Crystal & Space group & System & Theory & Remark & Result \\
\hline
Mg2Ir & I4/mmm & Ir-193 Mossbauer data & r2SCAN meta-GGA & - & quadrupole splitting (QS) at the Ir site 1.28 mm/s; Vzz at the Ir nucleus 8.30 ×10²¹ V/m²; EFG asymmetry (Ir) 0.00 \\
Cd(0001) in contact with Mg-terminated KMgF3(001) (cubic perovskite structure) & - & - & r2SCAN+rVV10 & - & interfacial distance 2.95 Å \\
La2FePt3Si4 & P-4m2 & - & r2SCAN meta-GGA & - & Curie–Weiss θ -317 K \\
Cu3Ir3S8 & R-3m & - & r2SCAN meta-GGA & - & Vzz at the Ir nucleus -13.4 ×10²¹ V/m²; EFG asymmetry (Ir) 0.19; size of the Ir NMR quadrupolar coupling CQ 264 MHz; highest Ir NQR frequency 133 MHz \\
monoclinic HfZrO4(001) [ferroelectric hafnia (100)] with a tetragonal BiOF(001) overlayer & - & - & r2SCAN+rVV10 with HSE06 band edges & this method missed its lab check & electron barrier from HfZrO4 into BiOF -1.92 eV \\
rankinite (tricalcium disilicate) & - & holes & r2SCAN with spin–orbit coupling & - & largest ratio of power factor to scattering time at 900 K 9.0 ×10¹⁰ W/(m K² s) \\
Fr2AlF6 & Fm-3m & - & r2SCAN meta-GGA & - & net magnetization 0.00 μB per atom \\
WRhIr & P21/m & Ir-193 Mossbauer data & r2SCAN meta-GGA & - & quadrupole splitting (QS) at the Ir site 1.04 mm/s; Vzz at the Ir nucleus 6.14 ×10²¹ V/m²; EFG asymmetry (Ir) 0.80 \\
a-Sb25Se55.1Si7Te12.9 & - & - & a learned potential & the network and its density may be an artifact of the potential & ⟨r⟩ 2.511 \\
amorphous Ca0.8Si0.2O1.2 on GaN & - & - & r2SCAN meta-GGA & a learned potential made the glass & density of the dielectric 2.894 g/cm³; optical dielectric constant of the insulator 2.987 \\
SrScNi10 & Pmmm & - & r2SCAN with spin–orbit coupling & - & Sr orbital moment for magnetization along the a axis -0.002 Bohr magnetons; Sc orbital moment for magnetization along the a axis -0.006 Bohr magnetons; μ_orb of Sr (spins ∥ b) -0.001 Bohr magnetons \\
Mn2Fe3Ga3 & Pmmm & - & r2SCAN with spin–orbit coupling & - & Mn orbital moment for magnetization along the a axis 0.016 Bohr magnetons; μ_orb of Mn (spins ∥ b) 0.018 Bohr magnetons \\
VMnAlC & P-3m1 & - & r2SCAN meta-GGA & - & universal anisotropic index 0.06 \\
Rb2NaNiCl6 & P-3m1 & - & r2SCAN meta-GGA & - & TC 125 K; bandwidth of spin-wave excitations 214 meV \\
ScMnCu4Al2 & P4/mmm & - & r2SCAN with spin–orbit coupling & - & Mn orbital magnetic moment (spin quantization axis along c) 0.006 Bohr magnetons; Mn orbital moment for magnetization along the a axis 0.006 Bohr magnetons \\
Au2CuAl & P4/mmm & Au-197 Mossbauer data & r2SCAN meta-GGA & - & quadrupole splitting (QS) at the Au site -0.93 mm/s; Vzz at the Au nucleus -8.49 ×10²¹ V/m²; EFG asymmetry (Au) 0.41 \\
HfW2O8 & P213 & Nb on Hf's site, in the growth that favours it most & r2SCAN with HSE06 band edges & further charges may be stable & E_form at the VBM (q = +1) -2.87 eV; E_form at the VBM (q = 0) 1.01 eV; E_form at the VBM (q = -1) 5.63 eV; E_form at the VBM (q = -2) 10.88 eV \\
RuAsO4 & I41md & - & r2SCAN meta-GGA & - & rms vibrational amplitude of ruthenium in the c direction at 298 K 0.042 Å; u_rms of Ru perpendicular to c at 298 K 0.048 Å; rms vibrational amplitude of arsenic in the c direction at 298 K 0.046 Å; u_rms of As perpendicular to c at 298 K 0.059 Å; rms vibrational amplitude of oxygen in the c direction at 298 K 0.059 Å; u_rms of O perpendicular to c at 298 K 0.073 Å \\
Y3Au & Cmcm & - & r2SCAN meta-GGA & - & Vzz at the Au nucleus 33.6 ×10²¹ V/m²; EFG asymmetry (Au) 0.24; size of the Au NMR quadrupolar coupling CQ 445 MHz; highest Au NQR frequency 225 MHz \\
BaV3O8 & P21/m & at 300 kelvin & r2SCAN+U & - & percentage contribution of four-phonon processes to the scattering of heat-carrying phonons 11; percentage of κ_lat carried by phonon coherences 37 \\
Na2FeReO6 & R-3 & - & r2SCAN with spin–orbit coupling & - & MAE/V 0.070 MJ/m³; magnetocrystalline anisotropy energy 0.048 meV per magnetic atom \\
ZnRh2O4 (zinc rhodium oxide) & Fd-3m & - & r2SCAN meta-GGA & - & polaronic electron mass 0.72 mₑ; polaron mass for holes 3.7 mₑ \\
Fe3B & Cmcm & - & r2SCAN with spin–orbit coupling & - & B orbital moment for magnetization along the a axis -0.002 Bohr magnetons; B orbital magnetic moment (spin quantization axis along c) -0.002 Bohr magnetons \\
Rb3CoO2 & Pnma & - & r2SCAN meta-GGA & - & average QTAIM charge of Rb 0.78 e; average QTAIM charge of Co 0.32 e; average QTAIM charge of O -1.33 e \\